{"compound": "In2HfSiO7", "space_group": "Cm, monoclinic", "method": "DFT-LDA", "remark": "doubtful: it includes the strain energy of another functional's geometry", "energy of formation [eV per atom]": -2.65}